PBEsol run on WMo₂S₆, neutral Mo on the W site (Mo_W) in a sheet, 36 atoms per supercell, pure elements as reference finished: E_form = -0.16 eV
PBEsol+D3(BJ) run on GaBP2 (space group R3m), neutral B vacancy, 28-atom cell, from the pure elements (remark: doubtful: it includes the strain energy of another functional's geometry) finished: E_form = 0.72 eV
PBE run on GaAlO3 (space group R32), neutral Ga vacancy, 40-atom cell, from the pure elements finished: E_form = 8.33 eV
PET-MAD-S 1.6 (machine-learned potential) run on ThPt2Si2 (space group Immm), neutral Pt vacancy, under -1.2% of biaxial strain in the (100) plane, 25-atom cell, from the pure elements finished: E_form = 1.42 eV
SevenNet-0 (machine-learned potential) run on VPt3 (space group Pm-3m), neutral H interstitial, 32-atom cell, Pt-rich finished: E_form = 0.71 eV
PBE run on tetragonal SrTiO3 (space group I4/mcm), neutral Sr vacancy, 40-atom cell, from the pure elements (remark: doubtful: it includes the strain energy of another functional's geometry) finished: E_form = 8.28 eV
MACE-MPA-0 (machine-learned potential) run on GaAl5P2As4 (space group Cm), neutral As-on-P antisite, 36-atom cell, from the pure elements finished: E_form = 0.27 eV
PBEsol run on tetragonal TiTaNb₂C₄ (space group P4mm), neutral missing C atom (V_C) (next to 5 Nb and 1 Ti), 32 atoms per supercell, pure elements as reference finished: E_form = 0.53 eV